monoclinic Cs2(NH3)H2 (space group Cm, No. 8) by r2SCAN → hole mass (at 4° from [101]) 0.83 m_e, hole mass (at 25° from [10−1]) 2.4 m_e, hole mass (along b) 3.3 m_e
Ba2B2O5 (space group Immm) by r2SCAN → hole mass (along c) 1.2 m_e, hole mass (along b) 1.8 m_e, hole mass (along a) 7.7 m_e
triclinic AgTeS (space group P1, No. 1) by r²SCAN+rVV10 → hole mass (at 13° from [101]) 0.24 m_e, hole mass (at 9° from b) 0.56 m_e, hole mass (at 24° from the normal to the bc plane) 2.1 m_e
monoclinic SrCu2(TeO3)2Cl2 (space group P2_1, No. 4) by r2SCAN → hole mass (along b) 5.6 m_e, hole mass (at 4° from the normal to the bc plane) 7.3 m_e, hole mass (at 4° from c) 34 m_e
orthorhombic CsIn3O5 (space group Pnma, No. 62) by r2SCAN → hole mass (along a) 7.2 m_e, hole mass (along b) 7.6 m_e, hole mass (along c) 16 m_e
monoclinic PtInF7 (space group P2_1/c, No. 14) by r2SCAN → hole mass (at 23° from the normal to the bc plane) 12 m_e, hole mass (along b) 15 m_e, hole mass (at 3° from [10−1]) 20 m_e
rhombohedral NiCo2Ti3(PO4)6 (space group R3, No. 146) by r²SCAN+U → hole mass (in the ab plane) 49 m_e
monoclinic KTl2In3Br6 (space group C2/m, No. 12) by r²SCAN+rVV10 → hole mass (along b) 0.53 m_e, hole mass (along c) 0.61 m_e, hole mass (normal to the bc plane) 4.3 m_e
C4H12N14O2 (space group P21/c) by r²SCAN+rVV10 → hole mass (along a) 10 m_e
rhombohedral Mn2Fe3Nb(PO4)6 (space group R3, No. 146) by r²SCAN+U → hole mass (in the ab plane) 11 m_e, hole mass (along c) 2.2 m_e
hexagonal WTe2 (space group P-6m2, No. 187) by r²SCAN+rVV10 → hole mass (in the ab plane) 0.51 m_e, hole mass (along c) 4.3 m_e
monoclinic Mg2CdSe3 (space group Cc, No. 9) by r²SCAN+rVV10 → hole mass (at 9° from the normal to the ab plane) 0.78 m_e, hole mass (at 9° from a) 1.4 m_e, hole mass (along b) 1.7 m_e
monoclinic La2N2Te (space group C2/c, No. 15) by r2SCAN → hole mass (along b) 0.33 m_e, hole mass (at 30° from a) 1.0 m_e, hole mass (at 30° from the normal to the ab plane) 8.9 m_e
tetragonal Ba2In2O5 (space group P4/mmm, No. 123) by r2SCAN → hole mass (in the ab plane) 0.60 m_e
orthorhombic Na2GeP2 (space group Ibam, No. 72) by r2SCAN → hole mass (along c) 0.98 m_e, hole mass (along a) 1.2 m_e, hole mass (along b) 9.8 m_e
triclinic Cd2CP2O6Cl2·5H2O (space group P-1, No. 2) by r²SCAN+rVV10 → hole mass (at 13° from b) 11 m_e, hole mass (at 14° from the normal to the bc plane) 20 m_e